Computed values

crystal	system	functional	remark	E_ads of the molecule (negative = bound) [eV]
non-crystalline SiO₂ with 4.1 surface OH groups per square nanometer	(cyclopentadienyl)tris(dimethylamido)hafnium adsorbed on a full inhibitor layer of butylphosphonic acid (bound by BuPO3H2 + OH* → PC4H10O3* + H2O; 3.4 per nm²), 1.45 nm² periodic slab model	optB88-vdW//r2SCAN+rVV10	not checked against measurements; one patch of a glass that a learned potential made; the slab has a lower form	-1.13